First-principles data

Q: What does r2SCAN-D4/SMD//B3LYP-D4 give for the splitting of the silicon model compound Si(OH)3-SiF3 at the Si-Si bond by HF in water (3 further explicit waters, etchant at 1 mol/L, associative path) (remark: this method missed its lab check)?
A: The G(reactant complex) − G(separated reactants) at 25 °C is 9.1 kJ/mol, the Gibbs activation energy ΔG‡ of TS1 measured from the separate reactants (2 H transfers with formation of the Si-F bond, 25 °C) is 27.5 kJ/mol, the ΔG for forming the first intermediate, an adduct, from the separate reactants at 25 °C is 11.0 kJ/mol, the G_rel of the second TS (Si–Si bond rupture, 25 °C, zero at the isolated reactants) is 42.8 kJ/mol, the Gibbs free energy of the second intermediate (bond cleaved, new group on the central atom) relative to the separated reactants at 25 °C is 9.9 kJ/mol and the Gibbs free energy change from the separated reactants to the product complex at 25 °C is -121.2 kJ/mol.

Task: estimate the ωB97M-V/C-PCM//B3LYP-D4 result for the aqueous cleavage of the Si-O bond of Si(OH)3-OAs(OH)2 (a cluster model of arsenic-doped oxide) by OH⁻ with N(CH3)4⁺ (3 further explicit waters, etchant at 1 mol/L, its parts already together, associative path) (remark: this method missed its lab check).
Answer: G(reactant complex) − G(separated reactants) at 25 °C -44.1 kJ/mol, first transition-state free energy with respect to infinitely separated reactants (silicon–oxygen bond formation and hydrogen transfer, 25 °C) 13.4 kJ/mol, Gibbs free energy of the intermediate (adduct) relative to the separated reactants at 25 °C -12.3 kJ/mol, relative free energy of TS2 at 25 °C (Si-O cleavage, separated reactants taken as zero) -0.8 kJ/mol and Gibbs free energy change from the separated reactants to the product complex at 25 °C -40.8 kJ/mol

Q: What does DLPNO-CCSD(T)/CBS//B3LYP-D4 plus ωB97M-V/SMD solvation give for the aqueous cleavage of the Si-H bond of SiH(SiH3)(OH)-H (a cluster model of silicon) by water (3 further explicit waters, in pure water, associative path) (remark: this method missed its lab check)?
A: The G(reactant complex) − G(separated reactants) at 25 °C is 18.2 kJ/mol, the Gibbs free energy of the intermediate (adduct) relative to the separated reactants at 25 °C is 105.2 kJ/mol, the Gibbs free energy of TS2 (Si–H bond cleavage with H transfer) relative to the separated reactants at 25 °C is 114.7 kJ/mol and the Gibbs free energy change from the separated reactants to the product complex at 25 °C is -69.7 kJ/mol.

Task: estimate the LC-ωPBE-D3(BJ)/SMD//B3LYP-D4 result for the silicon nitride wet-etch step in which water, aided by NH3, cleaves the Si-N bond of the model cluster Si(NHSiH3)(OH)2-NHSiH3 in aqueous solution (3 further explicit waters, etchant at 1 mol/L, associative path) (remark: this method missed its lab check).
Answer: G(reactant complex) − G(separated reactants) at 25 °C 16.8 kJ/mol, first transition-state free energy with respect to infinitely separated reactants (silicon–oxygen bond formation and hydrogen transfer, 25 °C) 50.7 kJ/mol, ΔG for forming the first intermediate, an adduct, from the separate reactants at 25 °C 52.2 kJ/mol, Gibbs free energy of the second transition state (H transfer) relative to the separated reactants at 25 °C 64.9 kJ/mol, ΔG(IM2) relative to isolated reactants (adduct, T = 25 °C) 35.3 kJ/mol and Gibbs free energy change from the separated reactants to the product complex at 25 °C -12.9 kJ/mol

Task: estimate the LC-ωPBE-D3(BJ)/SMD//B3LYP-D4 result for the Si(OH)3-GeH3 + OH⁻ + N(CH3)4⁺ reaction (aqueous, Si-Ge cleavage, SiGe cluster model) (3 further explicit waters, etchant at 1 mol/L, its parts already together, associative path) (remark: this method missed its lab check).
Answer: G(reactant complex) − G(separated reactants) at 25 °C -18.9 kJ/mol, relative Gibbs energy of TS1 (Si-O formation, 25 °C, separated reactants taken as zero) 38.7 kJ/mol, ΔG for forming the first intermediate, an adduct, from the separate reactants at 25 °C 7.9 kJ/mol, relative free energy of TS2 at 25 °C (Si-Ge cleavage, separated reactants taken as zero) 17.6 kJ/mol, Gibbs free energy of the second intermediate (bond cleaved, new group on the central atom) relative to the separated reactants at 25 °C -34.5 kJ/mol and ΔG(TS3, H transfer) vs. separated reactants at 25 °C -23.9 kJ/mol

Q: What does LC-ωPBE-D3(BJ)/SMD//B3LYP-D4 give for neutral aqueous hydrolysis of NbO(OH)2–ONbO(OH)2 (a cluster mimicking Nb2O5) at the Nb–O bond (3 further explicit waters, in pure water, hydrolysis) (remark: this method missed its lab check; includes the metal's uptake of water; the metal may hold too few waters; forms with a further bridge, which can be much lower, were left out)?
A: The G(reactant complex) − G(separated reactants) at 25 °C is -32.4 kJ/mol, the ΔG‡ (Nb–O cleavage, 25 °C, vs. separated reactants) is 6.9 kJ/mol and the Gibbs free energy change from the separated reactants to the product complex at 25 °C is -4.8 kJ/mol.

Task: estimate the LC-ωPBE-D3(BJ)/SMD//B3LYP-D4 result for Si–N bond cleavage in the silicon nitride cluster model Si(NHSiH3)2(NH2)-NH2 by two HF molecules in aqueous solution (3 further explicit waters, etchant at 1 mol/L, its parts already together, associative path) (remark: this method missed its lab check).
Answer: G(reactant complex) − G(separated reactants) at 25 °C -15.7 kJ/mol, first transition-state free energy with respect to infinitely separated reactants (silicon–fluorine bond formation and hydrogen transfer, 25 °C) 5.8 kJ/mol, ΔG for forming the first intermediate, an adduct, from the separate reactants at 25 °C -42.3 kJ/mol, free energy at 25 °C of the second activated complex (2 hydrogen transfers) relative to the sum of the individual reactant free energies -46.4 kJ/mol, ΔG(IM2) relative to isolated reactants (adduct, T = 25 °C) -75.4 kJ/mol and TS3 free energy vs. free reactants (Si-N bond rupture, 25 °C) -35.7 kJ/mol

Task: estimate the r2SCAN-D4/SMD//B3LYP-D4 result for Si–Si bond rupture in aqueous medium with F⁻ as the etching species (silicon represented by the cluster SiH(SiH3)2–SiH3) (2 further explicit waters, etchant at 1 mol/L, associative path) (remark: this method missed its lab check).
Answer: G(reactant complex) − G(separated reactants) at 25 °C 26.6 kJ/mol, relative Gibbs energy of TS1 (Si-F formation, 25 °C, separated reactants taken as zero) 49.9 kJ/mol, ΔG for forming the first intermediate, an adduct, from the separate reactants at 25 °C 42.5 kJ/mol, G_rel of the second TS (Si–Si bond rupture, 25 °C, zero at the isolated reactants) 104.4 kJ/mol, Gibbs free energy of the second intermediate (bond cleaved, new group on the central atom) relative to the separated reactants at 25 °C 88.6 kJ/mol and relative Gibbs energy of TS3 at 25 °C (Si-O bond formation and H transfer, separated reactants = 0) 92.9 kJ/mol

Task: estimate the ωB97M-V/SMD//B3LYP-D4 result for Si–N bond scission by N(CH3)4⁺/OH⁻ in water for the Si(NHSiH3)(OH)2-NHSiH3 cluster model of silicon nitride (3 further explicit waters, etchant at 1 mol/L, its parts already together, associative path) (remark: this method missed its lab check).
Answer: G(reactant complex) − G(separated reactants) at 25 °C -18.7 kJ/mol, relative Gibbs energy of TS1 (Si-O formation, 25 °C, separated reactants taken as zero) 35.1 kJ/mol, ΔG for forming the first intermediate, an adduct, from the separate reactants at 25 °C 8.0 kJ/mol, Gibbs free energy of the second transition state (H transfer) relative to the separated reactants at 25 °C 39.7 kJ/mol, ΔG(IM2) relative to isolated reactants (adduct, T = 25 °C) 31.8 kJ/mol and Gibbs free energy change from the separated reactants to the product complex at 25 °C -37.6 kJ/mol

Task: estimate the r2SCAN-D4/SMD//B3LYP-D4 result for the aqueous oxidation of the Ge-Si bond of GeH3-SiH3 (a cluster model of SiGe) by H2O2 with HF (3 further explicit waters, etchant at 1 mol/L, its parts already together, multistep oxidation) (remark: this method missed its lab check).
Answer: G(reactant complex) − G(separated reactants) at 25 °C 24.6 kJ/mol, Gibbs free energy of the intermediate (bond intact) relative to the separated reactants at 25 °C 94.8 kJ/mol, Gibbs energy of the second transition state relative to the separated reactants (Ge-O forms, Ge-Si breaks, O-O breaks and 2 H transfers, 25 °C) 86.4 kJ/mol and Gibbs free energy change from the separated reactants to the product complex at 25 °C -402.8 kJ/mol

Task: estimate the ωB97M-V/C-PCM//B3LYP-D4 result for the aqueous cleavage of the Si-Si bond of Si(SiH3)(OH)2-SiH3 (a cluster model of silicon) by F⁻ (6 further explicit waters, etchant at 1 mol/L, associative path) (remark: this method missed its lab check).
Answer: G(reactant complex) − G(separated reactants) at 25 °C 5.0 kJ/mol, relative Gibbs energy of TS1 (Si-F formation, 25 °C, separated reactants taken as zero) 31.5 kJ/mol, ΔG for forming the first intermediate, an adduct, from the separate reactants at 25 °C 11.6 kJ/mol, G_rel of the second TS (Si–Si bond rupture, 25 °C, zero at the isolated reactants) 28.3 kJ/mol, Gibbs free energy of the second intermediate (bond cleaved, new group on the central atom) relative to the separated reactants at 25 °C 10.8 kJ/mol and ΔG(TS3, H transfer) vs. separated reactants at 25 °C 13.3 kJ/mol

Q: What does LC-ωPBE-D3(BJ)/SMD//B3LYP-D4 give for Mo–O bond breaking mediated by two HF in the MoO3 model compound MoO2(OH)-OMoO2OH in water (3 further explicit waters, etchant at 1 mol/L, its parts already together, a path on which the metal first binds the new group) (remark: this method missed its lab check; includes the metal's uptake of water; the metal may hold too few waters; forms with a further bridge, which can be much lower, were left out)?
A: The G(reactant complex) − G(separated reactants) at 25 °C is 11.9 kJ/mol, the relative Gibbs energy of TS1 (Mo-F formation, 25 °C, separated reactants taken as zero) is 23.0 kJ/mol, the ΔG(INT1) at 25 °C relative to separated reactants (scissile bond intact, incoming non-water ligand coordinated to the metal) is -9.7 kJ/mol and the TS3 free energy vs. free reactants (Mo-O bond rupture, 25 °C) is 4.2 kJ/mol.

Q: What does r2SCAN-D4/SMD//B3LYP-D4 give for the aqueous cleavage of the Si-O bond of SiF3-OB(OH)2 (a cluster model of borosilicate glass) by acid hydrolysis with H3O⁺ (3 further explicit waters, etchant at 1 mol/L, associative path) (remark: this method missed its lab check; probably too high, as the hydronium must stay beside the bond)?
A: The G(reactant complex) − G(separated reactants) at 25 °C is 36.6 kJ/mol, the Gibbs free energy of the second transition state (H transfer) relative to the separated reactants at 25 °C is 46.1 kJ/mol and the Gibbs free energy of the third intermediate (adduct) relative to the separated reactants at 25 °C is 41.7 kJ/mol.

Q: What does ωB97M-V/SMD//B3LYP-D4 give for the peracetic-acid-mediated oxidation of the Si-C linkage of Si(OSiH3)2(OH)-CH3 (cluster model of low-k OSG) in water (3 further explicit waters, etchant at 1 mol/L, multistep oxidation) (remark: this method missed its lab check)?
A: The G(reactant complex) − G(separated reactants) at 25 °C is 20.7 kJ/mol, the Gibbs activation energy ΔG‡ of TS1 measured from the separate reactants (3 H transfers with formation of the Si-O bond, 25 °C) is 102.9 kJ/mol, the Gibbs free energy of the intermediate (adduct) relative to the separated reactants at 25 °C is 69.9 kJ/mol and the Gibbs free energy change from the separated reactants to the product complex at 25 °C is -315.1 kJ/mol.

Task: estimate the r2SCAN-D4/SMD//B3LYP-D4 result for the hydrolysis of the Si-Si bond in SiF3-Si(OH)3 (a cluster model of silicon) in aqueous solution (3 further explicit waters, in pure water, associative path) (remark: this method missed its lab check).
Answer: G(reactant complex) − G(separated reactants) at 25 °C -5.0 kJ/mol, Gibbs activation energy ΔG‡ of TS1 measured from the separate reactants (2 H transfers with formation of the Si-O bond, 25 °C) 28.7 kJ/mol, Gibbs free energy of the intermediate (adduct) relative to the separated reactants at 25 °C 1.8 kJ/mol, G(TS2) − G(separated reactants) for Si–Si cleavage with H transfer at 25 °C 85.6 kJ/mol and Gibbs free energy change from the separated reactants to the product complex at 25 °C -126.5 kJ/mol

Q: What does r2SCAN-D4/SMD//B3LYP-D4 give for Si–O bond cleavage in SiF3-OGa(OH)2(H2O) (gallium silicate cluster model) by HF with H3O⁺ in aqueous solution (3 further explicit waters, etchant at 1 mol/L, its parts already together, associative path) (remark: this method missed its lab check; includes the metal's uptake of water; the metal may hold too few waters; forms with a further bridge, which can be much lower, were left out)?
A: The G(reactant complex) − G(separated reactants) at 25 °C is -54.6 kJ/mol, the relative Gibbs energy of TS1 (Si-F formation, 25 °C, separated reactants taken as zero) is -33.6 kJ/mol, the ΔG for forming the first intermediate, an adduct, from the separate reactants at 25 °C is -52.0 kJ/mol, the free energy at 25 °C of the second activated complex (2 hydrogen transfers) relative to the sum of the individual reactant free energies is -34.8 kJ/mol, the ΔG(IM2) relative to isolated reactants (adduct, T = 25 °C) is -40.1 kJ/mol and the relative Gibbs energy of TS3 at 25 °C (Si-O bond formation and H transfer, separated reactants = 0) is -28.4 kJ/mol.

Task: estimate the r2SCAN-D4/SMD//B3LYP-D4 result for the Si-O bond cleavage of cluster Si(CF3)(OH)2-OSiH3 (modelling a low-k film or a silane monolayer) by aqueous F⁻ (3 further explicit waters, etchant at 1 mol/L, associative path) (remark: this method missed its lab check).
Answer: G(reactant complex) − G(separated reactants) at 25 °C -6.1 kJ/mol, relative Gibbs energy of TS1 (Si-F formation, 25 °C, separated reactants taken as zero) 11.8 kJ/mol, Gibbs free energy of the intermediate (adduct) relative to the separated reactants at 25 °C -24.0 kJ/mol, relative free energy of TS2 at 25 °C (Si-O cleavage, separated reactants taken as zero) 42.8 kJ/mol and Gibbs free energy change from the separated reactants to the product complex at 25 °C -11.5 kJ/mol

Q: What does r2SCAN-D4/SMD//B3LYP-D4 give for the aqueous cleavage of the Ge-O bond of Ge(OH)-OGeOH (a cluster model of GeO) by H3PO4 (3 further explicit waters, etchant at 1 mol/L, associative path) (remark: this method missed its lab check)?
A: The G(reactant complex) − G(separated reactants) at 25 °C is 5.5 kJ/mol, the ΔG for forming the first intermediate, an adduct, from the separate reactants at 25 °C is -28.4 kJ/mol, the ΔG(IM2) relative to isolated reactants (adduct, T = 25 °C) is -24.8 kJ/mol and the Gibbs free energy change from the separated reactants to the product complex at 25 °C is -18.6 kJ/mol.

Q: What does PBE0-D3(BJ)/SMD//B3LYP-D4 give for the cleavage by aqueous H3PO4 of the Si–N bond of SiF2-NH in cyclic SiF2NH(SiH2NH)3, a cluster model for silicon nitride (3 further explicit waters, etchant at 1 mol/L, associative path) (remark: this method missed its lab check)?
A: The G(reactant complex) − G(separated reactants) at 25 °C is 16.5 kJ/mol, the first transition-state free energy with respect to infinitely separated reactants (silicon–oxygen bond formation and hydrogen transfer, 25 °C) is 47.3 kJ/mol, the ΔG for forming the first intermediate, an adduct, from the separate reactants at 25 °C is -9.3 kJ/mol, the ΔG(IM2) relative to isolated reactants (adduct, T = 25 °C) is -6.6 kJ/mol, the relative free energy of TS2 at 25 °C (Si-N cleavage, separated reactants taken as zero) is 24.1 kJ/mol and the Gibbs free energy change from the separated reactants to the product complex at 25 °C is -38.7 kJ/mol.

Q: What does r2SCAN-D4/SMD//B3LYP-D4 give for the cleavage of the Si–O bond by aqueous F⁻ in the Si(OH)2F-OSi(OH)3 cluster model of SiO2 (1 further explicit water, etchant at 1 mol/L, associative path) (remark: this method missed its lab check; with so few waters the separated reactants lie too high, so the etchant seems too reactive)?
A: The G(reactant complex) − G(separated reactants) at 25 °C is -51.1 kJ/mol, the relative Gibbs energy of TS1 (Si-F formation, 25 °C, separated reactants taken as zero) is -30.8 kJ/mol, the Gibbs free energy of the intermediate (adduct) relative to the separated reactants at 25 °C is -52.1 kJ/mol, the relative free energy of TS2 at 25 °C (Si-O cleavage, separated reactants taken as zero) is 9.7 kJ/mol and the Gibbs free energy change from the separated reactants to the product complex at 25 °C is -47.7 kJ/mol.

Task: estimate the PBE0-D3(BJ)/SMD//B3LYP-D4 result for the Ge-Ge bond scission of the Ge model cluster GeH(GeH3)2-GeH3 by F⁻ in the presence of NH4⁺ in water (3 further explicit waters, etchant at 1 mol/L, its parts already together, direct path with no adduct) (remark: this method missed its lab check).
Answer: G(reactant complex) − G(separated reactants) at 25 °C 22.6 kJ/mol, Gibbs free energy change from the separated reactants to the bond-cleaved intermediate bearing a new group on the central atom at 25 °C 158.6 kJ/mol, ΔG(TS2, Ge–O formation + H transfer) vs. separated reactants at 25 °C 163.3 kJ/mol and Gibbs free energy change from the separated reactants to the product complex at 25 °C 89.7 kJ/mol

Task: estimate the r2SCAN-D4/SMD//B3LYP-D4 result for HF-induced Si–C bond scission in Si(OH)3–CH3 (low-k OSG cluster model) in water (6 further explicit waters, etchant at 1 mol/L, associative path) (remark: this method missed its lab check).
Answer: G(reactant complex) − G(separated reactants) at 25 °C 8.7 kJ/mol, first transition-state free energy with respect to infinitely separated reactants (silicon–fluorine bond formation and hydrogen transfer, 25 °C) 63.3 kJ/mol, Gibbs free energy of the intermediate (adduct) relative to the separated reactants at 25 °C 32.3 kJ/mol, free energy of the second transition state (Si–C bond breaking, 3 hydrogen transfers) with respect to the isolated reactants at 25 °C 150.5 kJ/mol and Gibbs free energy change from the separated reactants to the product complex at 25 °C -92.5 kJ/mol

Task: estimate the ωB97M-V/SMD//B3LYP-D4 result for OH⁻-mediated Si–Si scission of Si(OH)3-Si(SiH3)2GeH3 (a cluster representing SiGe) in aqueous medium (3 further explicit waters, etchant at 1 mol/L, associative path) (remark: this method missed its lab check).
Answer: G(reactant complex) − G(separated reactants) at 25 °C -21.9 kJ/mol, first transition-state free energy with respect to infinitely separated reactants (silicon–oxygen bond formation and hydrogen transfer, 25 °C) 32.8 kJ/mol, ΔG for forming the first intermediate, an adduct, from the separate reactants at 25 °C 3.5 kJ/mol, Gibbs free energy of the second intermediate (bond cleaved, new group on the central atom) relative to the separated reactants at 25 °C -62.2 kJ/mol, ΔG(TS3, H transfer) vs. separated reactants at 25 °C -36.9 kJ/mol and Gibbs free energy change from the separated reactants to the product complex at 25 °C -107.8 kJ/mol

Task: estimate the ωB97M-V/C-PCM//B3LYP-D4 result for Si–Ge bond oxidation in Si(OH)3-Ge(SiH3)3 (SiGe cluster model) by aqueous H2O2 (3 further explicit waters, etchant at 1 mol/L, multistep oxidation) (remark: this method missed its lab check).
Answer: G(reactant complex) − G(separated reactants) at 25 °C 19.0 kJ/mol, Gibbs free energy of the intermediate (adduct) relative to the separated reactants at 25 °C 74.8 kJ/mol, ΔG_TS2 relative to the separated reactants, concerted Ge-O formation, Si-Ge and O-O scission and 2 H transfers, 25 °C 86.7 kJ/mol and Gibbs free energy change from the separated reactants to the product complex at 25 °C -431.8 kJ/mol